Calculated properties

| Formula | Symmetry | Theory | Result |
|---|---|---|---|
| tetragonal TlNa2SbS4 | #114 | r2SCAN+rVV10 | volume 24 A^3/atom |
| triclinic W3KSe9 | #1 | r2SCAN+rVV10 | net magnetic moment μ 0.0 μ_B/atom |
| orthorhombic GaLuC | #63 | r2SCAN+rVV10 | volumetric mass density 9.58 g/cm3; energy above the lowest-energy combination of other phases 37 meV/atom; cohesive energy of the solid 5.62 eV/atom; DOS at E_F 0.12 per eV per atom |
| monoclinic KI3 | #12 | rev-vdW-DF2 | volume 43 A^3/atom |